## C (space group Fd-3m), V on C's site, charge -1, 2 unpaired electrons, no free-carrier scattering
PBEsol (partly with r2SCAN force constants) + T-matrix and Boltzmann transport results
remark: the same calculation in r2SCAN missed its lab check on dopants that give free carriers; leaves out scattering by the defect's spin or reorientation; rough, as it's largely extrapolated to long waves; from a small supercell, whose images affect the defect strongly
phonon heat conductivity for 1 × 10²¹ defects per cubic centimeter at 300 K: 163 W/(m·K)

## 3C-SiC, Br_C, defect charge +3, concentration 1e20 cm⁻³, carrier-phonon scattering not included
PBEsol (partly with r2SCAN force constants) + T-matrix and Boltzmann transport results
remark: the same calculation in r2SCAN missed its lab check on dopants that give free carriers; the defect's scattering is probably a little low; may not be converged in the phonon mesh; from a small supercell, whose images affect the defect strongly
κ_lat at 300 K with the defect modeled as a pure force-constant perturbation: 276 W/(m·K)

## ZnInGaO4 (space group R3m), Sn on Ga's site, ordered model, charge +1, no free-carrier scattering, 1e20 defects/cm³, averaged over directions
HSE06 (partly with r2SCAN force constants) + T-matrix and Boltzmann transport results
remark: the same calculation in r2SCAN missed its lab check on dopants that give free carriers; the defect's scattering is probably a little low; the real, disordered material conducts heat much less well
κ_lat at 300 K with the defect modeled as a pure force-constant perturbation: 24.7 W/(m·K)

## 2H-AlN, Sb_Al, neutral defects, 1 × 10²⁰ cm⁻³, directionally averaged
r2SCAN + T-matrix and Boltzmann transport results
remark: this method missed its lab check
κL (300 K, defect mass perturbation only): 140 W/(m·K)
κ_lat at 300 K with the defect modeled as a pure force-constant perturbation: 138 W/(m·K)

## monoclinic HfO2 (space group P21/c), N on O's site, threefold O site, charge -1, no free-carrier scattering, averaged over directions
HSE06 (partly with r2SCAN force constants) + T-matrix and Boltzmann transport results
remark: the same calculation in r2SCAN missed its lab check on dopants that give free carriers; the defect's scattering is probably a little low; the host's anharmonic force constants fit less well than usual
lattice heat conductivity for 1 × 10¹⁷ defects per cubic centimetre at 300 K: 13.1 W/(m·K)
phonon thermal conductivity at 300 K and a defect density of 1 × 10¹⁸ cm⁻³: 13.1 W/(m·K)
lattice thermal conductivity (LTC) with 1 × 10^19 defects/cm^3 at T = 300 K: 13.0 W/(m·K)
phonon thermal conductivity at 300 K and a defect density of 1 × 10²⁰ cm⁻³: 12.7 W/(m·K)
phonon heat conductivity for 1 × 10²¹ defects per cubic centimeter at 300 K: 10.6 W/(m·K)

## α-Al2O3 (space group R-3c), Nb on Al's site, charge -1, 3 unpaired electrons, no free-carrier scattering, 1e20 defects/cm³
r2SCAN + T-matrix and Boltzmann transport results
remark: this method missed its lab check on dopants that give free carriers; the defect's scattering is probably a little low; leaves out scattering by the defect's spin or reorientation
κL (⊥ c, 300 K): 28.1 W/(m·K)
c-axis lattice thermal conductivity κL at 300 K: 28.6 W/(m·K)

## monoclinic ZrO2 (space group P21/c), As on Zr's site, charge -1, no free-carrier scattering, 1e20 defects/cm³, axes a < b < c
r2SCAN + T-matrix and Boltzmann transport results
remark: this method missed its lab check on dopants that give free carriers; the defect's scattering is probably a little low; the host's anharmonic force constants fit less well than usual
lattice contribution to the thermal conductivity parallel to a at 300 K: 9.54 W/(m·K)
b-axis lattice thermal conductivity κ_lat at 300 K: 11.2 W/(m·K)
lattice thermal conductivity κL along c* at 300 K: 8.52 W/(m·K)

## wurtzite BeO (space group P6₃mc), Ge_Be, q = +2, without phonon-carrier scattering, orientational average
HSE06 (partly with r2SCAN force constants) + T-matrix and Boltzmann transport results
remark: the same calculation in r2SCAN missed its lab check on dopants that give free carriers; the defect's scattering is probably a little low
lattice heat conductivity for 1 × 10¹⁷ defects per cubic centimetre at 300 K: 382 W/(m·K)
phonon thermal conductivity at 300 K and a defect density of 1 × 10¹⁸ cm⁻³: 374 W/(m·K)
lattice thermal conductivity (LTC) with 1 × 10^19 defects/cm^3 at T = 300 K: 320 W/(m·K)
phonon thermal conductivity at 300 K and a defect density of 1 × 10²⁰ cm⁻³: 158 W/(m·K)
phonon heat conductivity for 1 × 10²¹ defects per cubic centimeter at 300 K: 42.4 W/(m·K)

## zinc blende AlAs, Sn_As, charge state -1, free-carrier scattering neglected
r2SCAN + T-matrix and Boltzmann transport results
remark: this method missed its lab check on dopants that give free carriers; the defect's scattering is probably a little low
lattice heat conductivity for 1 × 10¹⁷ defects per cubic centimetre at 300 K: 100 W/(m·K)
phonon thermal conductivity at 300 K and a defect density of 1 × 10¹⁸ cm⁻³: 97.9 W/(m·K)
lattice thermal conductivity (LTC) with 1 × 10^19 defects/cm^3 at T = 300 K: 81.8 W/(m·K)
phonon thermal conductivity at 300 K and a defect density of 1 × 10²⁰ cm⁻³: 43.9 W/(m·K)
phonon heat conductivity for 1 × 10²¹ defects per cubic centimeter at 300 K: 17.9 W/(m·K)

## BN (space group F-43m), Mg on B's site, charge +1, 2 unpaired electrons, no free-carrier scattering, 1e20 defects/cm³
r2SCAN + T-matrix and Boltzmann transport results
remark: this method missed its lab check on dopants that give free carriers; the defect's scattering is probably a little low; leaves out scattering by the defect's spin or reorientation; rough, as its spin state depends on the k-points; sensitive to a small gap between the defect's levels
kL (T = 300 K, boundary scattering length 20 nm): 54.1 W/(m·K)
kL (T = 300 K, boundary scattering length 100 nm): 126 W/(m·K)
kL (T = 300 K, boundary scattering length 1000 nm): 219 W/(m·K)

## bixbyite In₂O₃ (space group Ia3̄), Mg_In, C2 site of the In sublattice, net charge +1, 1x10^20 defects per cm^3, ignoring scattering by free electrons and holes
HSE06 (partly with r2SCAN force constants) + T-matrix and Boltzmann transport results
remark: the same calculation in r2SCAN missed its lab check on dopants that give free carriers; the defect's scattering is probably a little low
κ_lat at 300 K with the defect modeled as a pure force-constant perturbation: 11.3 W/(m·K)

## wurtzite ZnO, C_O, neutral charge state, spin moment 2 μB, defect density 1×10²⁰ cm⁻³, orientationally averaged
PBEsol (partly with r2SCAN force constants) + T-matrix and Boltzmann transport results
remark: the same calculation in r2SCAN missed its lab check; leaves out scattering by the defect's spin or reorientation; the change in the bonds probably reaches beyond the atoms calculated; from a small supercell, whose images affect the defect strongly
κL (300 K, defect mass perturbation only): 46.3 W/(m·K)
κ_lat at 300 K with the defect modeled as a pure force-constant perturbation: 36.9 W/(m·K)

## zinc-blende InP (space group F-43m), B on In's site, neutral, 1e20 defects/cm³
r2SCAN + T-matrix and Boltzmann transport results
remark: this method missed its lab check
κL (300 K, defect mass perturbation only): 33.4 W/(m·K)
κ_lat at 300 K with the defect modeled as a pure force-constant perturbation: 32.0 W/(m·K)

## α-GaN, Ir_Ga, q = +2, defect density 1×10²⁰ cm⁻³, without phonon-carrier scattering, orientational average
PBEsol (partly with r2SCAN force constants) + T-matrix and Boltzmann transport results
remark: the same calculation in r2SCAN missed its lab check on dopants that give free carriers; from a small supercell, whose images affect the defect strongly
κL (300 K, defect mass perturbation only): 106 W/(m·K)

## Mg1 O1 (space group Fm3̄m), Mn_Mg, neutral charge state, spin moment 5 μB, defect density 1×10²⁰ cm⁻³
HSE06 (partly with r2SCAN force constants) + T-matrix and Boltzmann transport results
remark: the same calculation in r2SCAN missed its lab check; leaves out scattering by the defect's spin or reorientation
kL (T = 300 K, boundary scattering length 20 nm): 18.1 W/(m·K)
kL (T = 300 K, boundary scattering length 100 nm): 28.5 W/(m·K)
kL (T = 300 K, boundary scattering length 1000 nm): 38.1 W/(m·K)

## zinc blende InAs (space group F4̄3m), Se_As, defect charge +1, concentration 1e20 cm⁻³, carrier-phonon scattering not included
HSE06 (partly with r2SCAN force constants) + T-matrix and Boltzmann transport results
remark: the same calculation in r2SCAN missed its lab check on dopants that give free carriers; the defect's scattering is probably a little low
kL (T = 300 K, boundary scattering length 20 nm): 3.27 W/(m·K)
kL (T = 300 K, boundary scattering length 100 nm): 7.35 W/(m·K)
kL (T = 300 K, boundary scattering length 1000 nm): 15.4 W/(m·K)

## diamond cubic Si (space group Fd3̄m), Fe_Si, 1 × 10²⁰ cm⁻³ defects in the -1 charge state, 1 unpaired electron each, excluding scattering by free carriers
PBEsol (partly with r2SCAN force constants) + T-matrix and Boltzmann transport results
remark: the same calculation in r2SCAN missed its lab check on dopants that give free carriers; leaves out scattering by the defect's spin or reorientation; rough, as its electronic state depends on the k-points
κL (300 K, defect mass perturbation only): 103 W/(m·K)
κ_lat at 300 K with the defect modeled as a pure force-constant perturbation: 46.3 W/(m·K)

## beta-Si₃N₄, Hᵢ, q = -1, defect density 1×10²⁰ cm⁻³, without phonon-carrier scattering, orientational average
PBEsol (partly with r2SCAN force constants) + T-matrix and Boltzmann transport results
remark: the same calculation in r2SCAN missed its lab check on dopants that give free carriers; the defect's scattering is probably a little low; this method makes the pure crystal's conductivity far too high
kL (T = 300 K, boundary scattering length 20 nm): 19.3 W/(m·K)
kL (T = 300 K, boundary scattering length 100 nm): 41.5 W/(m·K)
kL (T = 300 K, boundary scattering length 1000 nm): 78.5 W/(m·K)

## rutile GeO₂ (space group P4₂/mnm), P_Ge, q = +1, defect density 1×10²⁰ cm⁻³, without phonon-carrier scattering, orientational average
HSE06 (partly with r2SCAN force constants) + T-matrix and Boltzmann transport results
remark: the same calculation in r2SCAN missed its lab check on dopants that give free carriers
κL (300 K, defect mass perturbation only): 49.7 W/(m·K)

## zinc-blende BP (space group F-43m), Y on B's site, neutral, Y relaxed off the site, 1e20 defects/cm³
PBEsol (partly with r2SCAN force constants) + T-matrix and Boltzmann transport results
remark: the same calculation in r2SCAN missed its lab check; may not be converged in the phonon mesh; from a small supercell, whose images affect the defect strongly
κL (300 K, defect mass perturbation only): 156 W/(m·K)
κ_lat at 300 K with the defect modeled as a pure force-constant perturbation: 147 W/(m·K)